1. TaWS<sub>2</sub>Se<sub>2</sub> [P3m1], P<sub>Se</sub> defect (next to 3 Ta), substituted fraction x = 1/8: PBE+D3(BJ) a-axis lattice constant 3.284 Å, cell length c 12.31 Å, average distance from the dopant site to its 3 nearest neighbors 2.454 Å, ΔV<sub>atom</sub>/V<sub>atom</sub> -0.719 %
2. Al<sub>2</sub>GaInO<sub>6</sub> [R3], Sn<sub>Al</sub> defect (site 2 of 2), substituted fraction x = 1/8: DFT (PBEsol) a-axis lattice constant 5.083 Å, cell length c 13.53 Å, average distance from the dopant site to its 6 nearest neighbors 2.088 Å, ΔV<sub>atom</sub>/V<sub>atom</sub> 3.908 %
3. BiSb<sub>3</sub>Se<sub>3</sub>Te<sub>3</sub> [P1]: r²SCAN+D3(BJ) a-axis lattice constant 4.176 Å, unit-cell edge length b 7.222 Å, cell length c 10.38 Å
4. KNaAu2 [P4/mmm]: DFT (PBE) a-axis lattice constant 3.779 Å, cell length c 7.536 Å, density ρ 7.035 g cm⁻³, nearest-neighbor distance averaged over all atoms 3.167 Å, shortest interatomic distance 3.051 Å
5. Te-I, P<sub>Te</sub> defect, 3.7% P doping: PBE+D3(BJ) (remark: doubtful: the k-mesh, or the interpolation on it, may be too coarse) a-axis lattice constant 4.349 Å, cell length c 5.930 Å, average distance from the dopant site to its 2 nearest neighbors 2.572 Å, ΔV<sub>atom</sub>/V<sub>atom</sub> 0.547 %
6. Si<sub>4</sub>GeC<sub>3</sub> [P-43m], P<sub>Ge</sub> defect, substituted fraction x = 1/4: DFT (r2SCAN) a-axis lattice constant 4.635 Å, average distance from the dopant site to its 4 nearest neighbors 2.182 Å, ΔV<sub>atom</sub>/V<sub>atom</sub> -1.592 %
7. LiF [I4/mmm], Zn<sub>Li</sub> defect, doped at 1 in 16, biaxially strained by +0.5% in the (001) plane: DFT (PBE) a-axis lattice constant 2.885 Å, cell length c 4.240 Å, average distance from the dopant site to its 6 nearest neighbors 2.251 Å, ΔV<sub>atom</sub>/V<sub>atom</sub> 4.609 %
8. AgLiCl<sub>2</sub> [R-3m]: DFT (PBEsol) a-axis lattice constant 3.721 Å, cell length c 18.46 Å, density ρ 4.179 g cm⁻³, nearest-neighbor distance averaged over all atoms 2.608 Å, shortest interatomic distance 2.571 Å